formula & case & theory & remark & initial-state strain energy of the glass matrix for migration [eV] \\
\hline
extra aluminum atom in sp² amorphous BN & charge +1, mean over cells & r2SCAN & the glass is a bond-switching model & 1.44 \\